First-principles data

ligand-exchange pathway from MoO₂F₂ + BH₃ to MoH(O)₂F + BH₂F in the gas phase by collision theory for hard spheres 5 Å across (remark: not checked against measurements; no saddle was found, and the real rate may be far lower) → log10 of an upper bound on the rate constant in cm³ molecule⁻¹ s⁻¹ (100 °C, high-pressure limit) -9.2, log10 of an upper bound on the rate constant in cm³ molecule⁻¹ s⁻¹ (200 °C, high-pressure limit) -9.2, log10 of an upper bound on the rate constant in cm³ molecule⁻¹ s⁻¹ (300 °C, high-pressure limit) -9.1, log10 of an upper bound on the rate constant in cm³ molecule⁻¹ s⁻¹ (400 °C, high-pressure limit) -9.1
(101) surface of α-cristobalite SiO₂ with a single-silanol density of 4.9 nm⁻², etch step (*O)3SiH + HF(g) → (*O)2SiHF + *OH (HF breaking the Si-O back bond), 1.63 nm² cell by r2SCAN+rVV10 → change in the cell's outward dipole (with the products adsorbed, from the surface before the step) 0.04 e Å
AlMe3 adsorbed on bare C54-TiSi2(001), coverage 0.64 per nm², intact by rev-vdW-DF2 (remark: not checked against measurements; the thin slab distorts; the surface is metastable, as it has a lower form; a bond of the surface opens) → adsorption energy (against half a free Al2Me6 molecule) -1.27 eV
interstitial H in amorphous In-Ga-Zn oxide (In:Ga:Zn = 1:3:6), charge +1, as a hydroxyl whose O is bonded to Zn at 1.87 Å, Zn at 1.94 Å, with the next O 1.59 Å from H by r²SCAN (remark: a learned potential made the glass; this method's wavenumbers just missed their lab check) → harmonic O-H stretch wavenumber 3076 cm-1, O-H bond length 0.994 Å, Bader charge of H 0.62 e
an isolated pair of neutral In and Ta atoms, lowest electronic state found, head-on collision, by centre-of-mass energy by scalar-relativistic r2SCAN (remark: not checked against measurements; lacks spin-orbit coupling, which matters here) → distance of closest approach (at 1 eV) 2.131 Å, distance of closest approach (at 3 eV) 2.014 Å, distance of closest approach (at 10 eV) 1.781 Å, distance of closest approach (at 30 eV) 1.524 Å, distance of closest approach (at 100 eV) 1.230 Å
interstitial H near the interface of amorphous ZrO2 on amorphous Al2O3, 2.7 Å into the amorphous Al2O3 from interface 1, bonded to 1 O at charge +1, bonded to 1 Al at charge -1, Fermi level at the VBM of amorphous ZrO2, against H2 molecules by HSE (remark: one site in one model; not checked against measurements) → formation energy (charge +1) -3.37 eV, formation energy (charge 0) 2.51 eV, formation energy (charge -1) 4.89 eV
Al–N bond cleavage in Al(OH)₂(H₂O)-NHAl(OH)₂(H₂O) (a cluster model of AlN) by HCl in aqueous solution, 3 further explicit waters, etchant at 1 mol/L, its parts already together, a path on which the metal first binds the new group by B3LYP-D4/C-PCM (remark: this method missed its lab check; the metal has fewer neighbors than in many solids, so may react far more easily than its film; the metal may hold too few waters; ωB97M-V's barriers on metals are below measured ones; forms with a further bridge, which can be much lower, were left out) → Gibbs energy rise at 25 °C (between the two points that set ωB97M-V's barrier) 55.6 kJ/mol
gas-phase DEA channel ZrCl₄(CO) + e⁻ → ZrCl₄⁻ + CO by B2GP-PLYP-D3(BJ)//ωB97X-D3(BJ) (remark: not checked against measurements) → thermochemical threshold energy at 0 K -1.24 eV
TiO₂ (rutile phase, 8-f.u. supercell, 1 Ti replaced with Si), (110) film at 0% biaxial strain, space group C2/m, the ideal rutile cell's axes a ≤ b by GGA-PBEsol (remark: the same calculation in r2SCAN+rVV10 missed its lab check; for one orientation of the dopants; r2SCAN+rVV10 missed a lab check of how strain shifts anatase's soft mode; undoped rutile TiO2 comes out much too soft) → soft-mode frequency along a 79 cm-1, soft-mode frequency along b 79 cm-1, soft-mode frequency along c 114 cm-1, soft-mode share of the ionic permittivity along a 0.13, soft-mode share of the ionic permittivity along b 0.13, soft-mode share of the ionic permittivity along c 0.48
polar orthorhombic (Pca21) ZrO2 with Yb on 6.25% of the cation sites and compensating vacancies on 1.56% of the O sites, stress-free, one quasi-random Zr30Yb2O63 cell by r2SCAN+rVV10 (remark: not checked against measurements; 4f levels left out) → computed band gap (counting any defect levels) 3.73 eV
the reactant complex of the gas-phase ligand exchange CuI + Si2H6 → CuH + SiH3SiH2I, singlet by ωB97M-V//ωB97X-D3(BJ) (remark: not checked against measurements) → enthalpy at 298 K relative to the separated reactants -89.3 kJ/mol
alpha-SnO (P4/nmm), interstitial Li by r2SCAN+rVV10 with HSE06 band edges + a hydrogenic model with r2SCAN's band mass (remark: an unsure finite-size correction; a lower state may be missing; this method missed its lab check) → transition level above valence band (+1/0) 0.26 eV, transition level below conduction band (+1/0) 0.01 eV